rev-vdW-DF2 gives SnPtS4 (space group No. 156) (-2% equibiaxial strain in (0001)) a volume of 20.7 Å³/atom.